First-principles data

Ta2WN3 [P31m] by GGA-PBEsol (remark: doubtful: the cell's symmetry or starting geometry may have kept it from a lower structure) => density of states within about 0.4 eV of the Fermi level 0.511 states/eV per atom
Sc3CoAu2 [P4/mmm], neutral scandium-on-cobalt antisite defect, 24-atom simulation cell by HISS => density of states within about 0.4 eV of the Fermi level 0.424 states/eV per atom, spin polarisation near the Fermi level -1.41 %, net spin moment of the cell 1.716 μB, largest spin moment on one atom 1.725 μB
V2RhGa [I4/mmm], In substituting for Ga, 1 in 8 by GGA-PBEsol => density of states within about 0.4 eV of the Fermi level 0.782 states/eV per atom
NbAgGa2 [P4/mmm], Zn substituting for Ga, 1 in 16 by HSE06 => density of states within about 0.4 eV of the Fermi level 0.228 states/eV per atom
Sc2Zr6SO [Fm-3m] by r²SCAN => density of states within about 0.4 eV of the Fermi level 0.693 states/eV per atom, shear modulus (Hill average) 59.15 GPa, Young's modulus (Hill average) 151.3 GPa, energy of mixing from ScZr3O and ScZr3S in the Pm-3m structure -60.74 meV/atom, Poisson's ratio (Hill average) 0.279, longitudinal speed of sound in a polycrystal 5.968 km/s
BaSc4Al5 [P4/mmm] by HSEsol => density of states within about 0.4 eV of the Fermi level 0.447 states/eV per atom
CaMg11Pd [P-1] by AM05 => density of states within about 0.4 eV of the Fermi level 0.497 states/eV per atom
MgCuSnS4 [Imma], substitutional antimony on the magnesium site, 1 out of 4 by GGA-PBEsol => density of states within about 0.4 eV of the Fermi level 0.404 states/eV per atom
NbMo3Se4Te4 [P3m1], substitutional chromium on the molybdenum site (next to 6 Se), 1 out of 9 by rVV10 => density of states within about 0.4 eV of the Fermi level 0.392 states/eV per atom, largest spin moment on one atom 1.290 μB
La7BiSb2N2 [I4/mmm] by r²SCAN => density of states within about 0.4 eV of the Fermi level 0.771 states/eV per atom
La2Rh3AuGa4 [P-4m2] by r2SCAN+SOC => density of states within about 0.4 eV of the Fermi level 0.705 states/eV per atom
ScCu9In2 [C2/m], neutral Cu vacancy (site 3 of 3), 36-atom cell by r2SCAN+rVV10+SOC => density of states within about 0.4 eV of the Fermi level 0.465 states/eV per atom
Sc2IrInO8 [Cmmm] by MVS => density of states within about 0.4 eV of the Fermi level 0.361 states/eV per atom
BaCaPt2Ga2 [P-3m1], neutral calcium-on-gallium antisite defect, 24-atom simulation cell by OFR2 => density of states within about 0.4 eV of the Fermi level 0.586 states/eV per atom
Cr2GaC MAX phase, substitutional zirconium on the gallium site, 1 out of 8 by r²SCAN => density of states within about 0.4 eV of the Fermi level 0.768 states/eV per atom
WSi [P4/nmm], As substituting for Si, 1 in 16 by OFR2 => density of states within about 0.4 eV of the Fermi level 0.296 states/eV per atom